Simulation summary

According to DFT-r2SCAN, melt-quenched amorphous 75HfO2-25La2O3 (mol%) (remark: a learned potential made the glass) has a static dielectric constant of 21.2.
At the DFT-r2SCAN level, amorphous Si53Ba35Al12 oxide (remark: a learned potential made the glass) shows a static dielectric constant of 8.93.
At the DFT-r2SCAN level, melt-quenched amorphous Si0.9Zr0.1O0.138N1.241 (remark: a learned potential made the glass) shows a static dielectric constant of 10.1.
According to DFT-r2SCAN, melt-quenched amorphous 36.5La2O3-35HfO2-9.5Lu2O3-19ZrO2 (mol%) (remark: a learned potential made the glass) has a static dielectric constant of 21.2.
At the DFT-r2SCAN level, melt-quenched amorphous Si0.61Y0.39O1.078N0.484 (remark: a learned potential made the glass) shows a static dielectric constant of 11.0.
According to DFT-r2SCAN, amorphous Hf40Te60 oxide (remark: a learned potential made the glass) has a static dielectric constant of 16.7.
At the DFT-r2SCAN level, melt-quenched amorphous Si0.62Zr0.22Ca0.16O0.649N0.794 (remark: a learned potential made the glass) shows a static dielectric constant of 12.4.
According to DFT-r2SCAN, melt-quenched amorphous Y0.92Sr0.08O0.612N0.565 (remark: a learned potential made the glass) has a static dielectric constant of 20.2.
According to DFT-r2SCAN, melt-quenched amorphous Hf0.67Si0.23Al0.1O1.187N0.509 (remark: a learned potential made the glass) has a static dielectric constant of 17.3.
At the DFT-r2SCAN level, melt-quenched amorphous 88Ta2O5-12La2O3 (mol%) (remark: a learned potential made the glass) shows a static dielectric constant of 17.9.
At the DFT-r2SCAN level, amorphous Hf55Al26Ba19 oxide (remark: a learned potential made the glass) shows a static dielectric constant of 15.3.
At the DFT-r2SCAN level, melt-quenched amorphous 25.8Ga2O3-47.8SnO2-26.4ZnO (mol%) (remark: a learned potential made the glass) shows a static dielectric constant of 13.9.
According to DFT-r2SCAN, amorphous Sn44In39Zn17 oxide (remark: a learned potential made the glass) has a static dielectric constant of 16.4.
At the DFT-r2SCAN level, melt-quenched amorphous 69.6Ga2O3-8.9In2O3-12.5SnO2-8.9ZnO (mol%) (remark: a learned potential made the glass) shows a static dielectric constant of 11.6.
At the DFT-r2SCAN level, melt-quenched amorphous 42.5HfO2-32.4ZrO2-11.7La2O3-13.4MgO (mol%) (remark: a learned potential made the glass) shows a static dielectric constant of 22.1.
At the DFT-r2SCAN level, melt-quenched amorphous 88.9HfO2-8.3Ta2O5-2.8La2O3 (mol%) (remark: a learned potential made the glass) shows a static dielectric constant of 18.6.
According to DFT-r2SCAN, melt-quenched amorphous Hf0.82Zr0.18O1.505N0.33 (remark: a learned potential made the glass) has a static dielectric constant of 20.3.
According to DFT-r2SCAN, melt-quenched amorphous 53.2In2O3-27Ga2O3-19.8GeO2 (mol%) (remark: a learned potential made the glass) has a static dielectric constant of 13.8.
At the DFT-r2SCAN level, amorphous Si54Mg30B16 oxynitride with 44% N (remark: a learned potential made the glass) shows a static dielectric constant of 7.16.
According to DFT-r2SCAN, melt-quenched amorphous 72.9SiO2-10.5Li2O-16.6ZrO2 (mol%) (remark: a learned potential made the glass) has a static dielectric constant of 6.48.
According to DFT-r2SCAN, melt-quenched amorphous 49.7ZnO-34.7SiO2-11In2O3-4.6Al2O3 (mol%) (remark: a learned potential made the glass) has a static dielectric constant of 9.89.
According to DFT-r2SCAN, melt-quenched amorphous 49.5La2O3-15.3Al2O3-15.3Ta2O5-19.8TiO2 (mol%) (remark: a learned potential made the glass) has a static dielectric constant of 21.0.
At the DFT-r2SCAN level, melt-quenched amorphous 31Ga2O3-24In2O3-45ZrO2 (mol%) (remark: a learned potential made the glass) shows a static dielectric constant of 15.6.
At the DFT-r2SCAN level, melt-quenched amorphous 48.8ZnO-14.4Al2O3-26.2SnO2-10.6In2O3 (mol%) (remark: a learned potential made the glass) shows a static dielectric constant of 13.7.